Simulation summary

At the r²SCAN with semicore states level, a Ga atom (bonded to 4 O at 1.83 to 1.90 Å) (the lower in coupling of 2 such) in InGaZnO4 in a low-density amorphous state at 5.53 g/cm³ (defect-free, quenched sample 5) (remark: such values missed their lab check; a learned potential made the glass) shows a ⁷¹Ga C_Q of -17.4 MHz.